HSE06 ΔSCF on r²SCAN+rVV10 geometries gives a C atom (bonded to H and 2 C; one of 3 alike) of intact adsorbed aniline on clean Si(100)-p(2×2) with buckled dimers (coverage 0.85 per nm²) (remark: not checked against measurements; less sure, as electrons probably drifted into a level that the hole pulls down) a core-level C 1s binding-energy shift (relative to C bonded to H and 2 C in gaseous aniline, 1.39 and 1.39 Å from its heavy neighbours) of -0.53 eV. r²SCAN+rVV10 gives In-substituted wurtzite AlN (41.7% cation-site substitution) (stress-free, one quasi-random Al28In20N48 cell, lowest unconstrained path found for polarization reversal in 48 formula units) a volume per cation site (at the transition state) of 25.20 Å³, a c/a ratio (at the transition state) of 1.638 and a calculated band gap (at the transition state) of 1.7 eV. HSE06 gives a V_S center in zinc blende ZnS in F-43m, cubic (in its lowest form at each charge) (remark: not checked against measurements) a lowest principal value of the elastic dipole (positive if it expands the crystal) (charge -1, Fermi level at the valence band top) of -12.4 eV, a middle principal value of the elastic dipole (positive if it expands the crystal) (charge -1, Fermi level at the valence band top) of -12.4 eV and a highest principal value of the elastic dipole (positive if it expands the crystal) (charge -1, Fermi level at the valence band top) of -7.5 eV. r2SCAN predicts that a Cr_Mg center in rock salt magnesium monoxide has a unpaired electrons (charge +3) of 1, a unpaired electrons (charge +2) of 2, a unpaired electrons (charge +1) of 3, a unpaired electrons (charge 0) of 4, a local moment on the Cr atom (charge +3, in its PAW sphere) of 1.20 μB and a local moment on the Cr atom (charge +2, in its PAW sphere) of 1.88 μB. rev-vdW-DF2 gives SiBr2I2_ads → SiBr2I_ads + I_ads on silicon-terminated tetragonal MoSi2(112) (remark: this method missed its lab check; an adsorbate has partly split) an activation barrier from the adsorbed reactant of 0.55 eV. HSE06 gives the Σ29 (520)[001] symmetric tilt grain boundary in diamond-cubic C (remark: not checked against measurements) a grain boundary energy of 3.473 J/m². r²SCAN+rVV10 predicts that the band of the skeletal bend at CH bonded to two C and Ru (mixed with the skeletal bend at C bonded to two C and N; 2 modes per cell) at the reacting site after the step aniline → NHPh* + H* (aniline dissociates at a bond to H) on bare Ru(0001) (1.0 nm² cell) (remark: such values missed their lab check in r2SCAN+rVV10; the product may have lower forms) has a harmonic wavenumber of the band's lowest mode of 552 cm-1 and a harmonic wavenumber of the band's highest mode of 574 cm-1. LAK ΔSCF on r²SCAN geometries gives an O atom (of a hydroxyl; neighbours Ga at 1.97 Å (which has 4 O), Zn at 1.98 Å (4 O); H at 0.979 Å; 0.98 Å from the defect) at interstitial H (charge +1; as a hydroxyl; nearest metals Zn at 2.3 Å, Ga at 2.4 Å, Ga at 2.8 Å, Zn at 3.0 Å and Zn at 3.1 Å) in a-Ga-Zn-O (cation ratio Ga:Zn = 1:2) (remark: a learned potential made the glass; includes a lasting rearrangement of the glass; without the cell's charged background, about 0.2 eV higher per unit of positive charge) a core-level O 1s binding-energy shift (relative to its element's mean in the defect-free film) of 1.69 eV. r²SCAN-D4/SMD//B3LYP-D4 with no outer waters gives the aqueous conversion of [Ni(NO3)(H2O)5]⁺ (octahedral, triplet, ligand bound by 1 O) to [Ni(NO3)(H2O)4]⁺ (octahedral, triplet, ligand bound by 2 O) (balanced by liquid water; ligand, in any protonation state: nitrate) (remark: not checked against measurements) a standard Gibbs energy change at 25 °C of 10.6 kJ/mol. rev-vdW-DF2 gives the reaction Ir(acac)(CO)2* + O* → Ir(CO)2* + CH3C(O)2CHC(CH3)O* on Ir(111) (acac: acetylacetonate) (remark: this method missed its lab check; the path may rise further; only an estimate, as no saddle converged) an activation barrier from the separately adsorbed reactants of 1.98 eV. PBEsol predicts that diffusion of the interstitial O along the Σ3 (112)[1-10] symmetric tilt grain boundary in CsCl-type NiAl (remark: not checked against measurements) has a segregation energy from the same defect in bulk NiAl (negative if bound) of -0.95 eV. transition-state theory on r²SCAN+rVV10 predicts that the reaction MoF6 → MoF5* + F* on bare Cu(111) (0.88 nm² cell, gas at 10 Pa) (remark: this method missed its lab check on sticking probabilities) has a Arrhenius activation energy of the reaction from the adsorbed state (250 °C) of 0.81 eV, a log10 of the prefactor of the reaction from the adsorbed state in s⁻¹ (250 °C) of 12.0, a log10 of the rate constant of the reaction from the adsorbed state in s⁻¹ (250 °C) of 4.2, a log10 of the reverse rate constant in s⁻¹ (250 °C) of 10.5 and a log10 of the forward rate per site in s⁻¹, ignoring the reverse reaction (250 °C) of 3.9. PBE0-D3(BJ) gives the gas-phase reaction SiH3(nBu) → SiH4 + C4H8 (C4H8: 1-butene) (remark: not checked against measurements) a reaction enthalpy at 298 K of 126.0 kJ/mol and a reaction entropy at 298 K and 1 bar of 139 J/(mol K). r²SCAN + T-matrix and Boltzmann transport gives a Co_Ga center in ZnInGaO4 (IGZO) in R3m, rhombohedral (ordered model, neutral, 2 unpaired electrons, 1e20 defects/cm³) (remark: this method missed its lab check; leaves out scattering by the defect's spin or reorientation; the real, disordered material conducts heat much less well) a lattice thermal conductivity at 300 K (perpendicular to c) of 26.7 W/(m K) and a lattice thermal conductivity at 300 K (along c) of 19.5 W/(m K). rev-vdW-DF2//r²SCAN+rVV10 gives dicarbonyl(methylcyclopentadienyl)(nitrosyl)molybdenum adsorbed on a full inhibitor layer of aniline (bound by aniline + OH* → C6H6N* + H2O; 4.5 per nm²), less one molecule per cell, on amorphous Al2O3 with 7.2 OH per nm² (1.11 nm² cell) (remark: not checked against measurements; one patch of a glass that a learned potential made; the slab has a lower form) a molecular adsorption energy (negative if bound) of -0.54 eV. CCSD(T)//PBE0-D3(BJ) predicts that the gas-phase reaction IrCp(CO)(NH3) → IrCp(NH3) + CO (remark: not checked against measurements) has a bond dissociation enthalpy at 298 K of 272.3 kJ/mol. HISS + transition-state theory with a kT/h prefactor predicts that a dangling bond on a Si atom back-bonded to three Si, near the interface between SiO2 and Si-strained Si0.75Ge0.25(001) (0.8 Å into the Si0.75Ge0.25 from interface 2, total charge 0, reaction: Si• + H2O → Si-OH + H) (remark: one path at one site in one model; the bonds that change differ from those named; the released atom ends up bonded, not free; the reactants have a lower arrangement; not checked against measurements) has a log10 of the zero-point-corrected forward rate per second (at 125 °C) of 2.2 and a log10 of the zero-point-corrected forward rate per second (at 400 °C) of 6.8. r²SCAN+rVV10 gives TiI4 on clean Ge(100)-p(2×2) with buckled dimers (coverage 0.78 per nm², intact) (remark: the gap nearly closes, so it's sensitive to the cell and method) a shortest bond from adsorbate I to surface Ge of 2.79 Å, a shortest bond from adsorbate Ti to surface Ge of 2.53 Å and a largest change in I-Ti bond length on adsorption of 0.259 Å. RPBE//r²SCAN+rVV10 gives the reaction Hf* + F* + H(Me2amd)(g) → Hf(Me2amd)* + HF(g) (Me2amd = N,N'-dimethylacetamidinate) at a top Hf atom (originally bonded to 6 F) on amorphous-state HfF4 (1.39 nm² cell) (remark: not checked against measurements; one site of one small amorphous model) a reaction energy of the ligand's uptake of 0.34 eV. binary-encounter-Bethe (BEB) theory on Hartree-Fock orbitals with an ωB97M-V threshold gives gaseous HfH3Cl (name: chlorotrihydridohafnium) (remark: not checked against measurements; Hartree-Fock's electronic state may differ from DFT's) an electron-impact ionization rate coefficient (Maxwellian electrons, kT = 2 eV) of 2e-16 m³/s, an electron-impact ionization rate coefficient (Maxwellian electrons, kT = 3 eV) of 1.9e-15 m³/s, an electron-impact ionization rate coefficient (Maxwellian electrons, kT = 5 eV) of 1.3e-14 m³/s and an electron-impact ionization rate coefficient (Maxwellian electrons, kT = 10 eV) of 6.8e-14 m³/s. HSE06-D3(BJ)//r²SCAN+rVV10 gives the reaction Al(CH3)* + F* + CH4(g) → Al(CH3)2* + HF(g) at a top Al atom (originally bonded to 5 F) on α-AlF3(11-20) (1.39 nm² cell) (remark: not checked against measurements; a state may be metastable) a reaction energy of the ligand's uptake of 3.31 eV. ωB97M-V/SMD//B3LYP-D4 with no outer waters gives [VO(O2)2(H2O)]− in water (roughly pentagonal pyramidal, singlet, ligand bound by 4 O; ligand, in any protonation state: peroxide) a HOMO energy of -8.949 eV, a LUMO energy (may be a diffuse state) of 0.736 eV, a continuum solvation energy of -332.5 kJ/mol and a dipole moment (about the center of mass) of 9.15 D. r²SCAN + harmonic transition-state theory predicts that H migration by the interstitial mechanism in VN in P-6m2 (no tunneling, direction unspecified) (remark: not checked against measurements) has a ratio of deuterium's diffusivity to hydrogen's (100 °C) of 0.38, a ratio of deuterium's diffusivity to hydrogen's (400 °C) of 0.55 and a ratio of deuterium's diffusivity to hydrogen's (800 °C) of 0.63. PBE0-D3(BJ)//ωB97X-D3(BJ) predicts that the gas-phase dissociation Te(CF3)Cl → Te(CF3) + Cl (remark: not checked against measurements) has a bond dissociation energy at 0 K of 2.59 eV.